DFT results

When HfFeS2 (space group P-31m) is calculated with rSCAN (remark: not the ground state; doubtful: it includes the strain energy of another functional's geometry), the energy of mixing ΔE_mix (reference states: HfS and FeS, both in space group P63/mmc) is -119.4 meV/atom.